DFT results

* K2NiF4-type strontium orthostannate [I4/mmm, tetragonal]: PET-OMAD-S (machine-learned potential) (remark: without LO-TO splitting) highest optical phonon frequency at Γ 698 1/cm
* orthorhombic TaWO₅ [Pmma, orthorhombic]: LDA calculated band gap 0.0 eV
* In2GaAl4P7 [Imm2], -0.5% biaxial strain in the (001) plane: MACE-MPA-0 (machine-learned potential) V/N 22 Å^3/atom
* monoclinic AlNbAs₂Cl₂ [P2/m, monoclinic], at 4 GPa: r2SCAN+D3(BJ) cell parameter a 5.891 Å, cell length b 2.972 Å, unit cell dimension c 6.562 Å, crystallographic density Dx 4.970 g/cm^3, mean nearest-neighbour (NN) spacing 2.510 Å, smallest first-neighbour distance of aluminum 2.524 Å
* Li2MgPb [P63/mmc]: PBE formation energy per atom -0.2 eV per atom
* trigonal Cd₂HgZnS₄ [P3m1, trigonal], P3m1 order with 30% unlike pairs: Stillinger-Weber (force field) V/N 24 Å^3/atom
* monoclinic OsRuAs₄ [P2/m, monoclinic], +1.5% uniaxial strain along [001]: PET-MAD-S 1.6 (machine-learned potential) V/N 17 Å^3/atom
* CaAl2Si2-type BaMg2As2 [P-3m1]: SCAN V/N 27 Å^3/atom
* trigonal Ti₂S₃Se [P3m1, trigonal]: LDA (remark: doubtful: it includes the strain energy of another functional's geometry) formation energy per atom -1.2 eV per atom
* monoclinic BaLaPd₄As₄ [C2/m, monoclinic]: SevenNet-l3i5 (machine-learned potential) lowest optical-branch frequency at the BZ center (negative for an imaginary mode) 19.66 1/cm
* tetragonal Cu₂CrGeO₅ [P4/nmm, tetragonal]: PBE+U formation energy per atom -1.5 eV per atom
* rhombohedral aluminium carbide, +4.5% biaxial strain in the (11-20) plane, other dimensions held: PBE strain energy 51.98 meV atom⁻¹, mean biaxial stress (tension positive) 14.48 GPa